At the r2SCAN level, ordered Ba0.25Ca0.75 (Pmmm) shows a field gradient Vzz (Ba) of 6.56 ×10²¹ V/m², a field gradient's asymmetry (Ba) of 0.19, a quadrupole coupling size (Ba) of 37.4 MHz and a highest NQR line (Ba) of 18.8 MHz.

At the r2SCAN level, BaMgAu4Ga2 (R-3m) shows a colour CIELAB (L*) of 84, a colour CIELAB (a*) of 5, a colour CIELAB (b*) of 0.00 and a colour CIELAB (C*) of 5.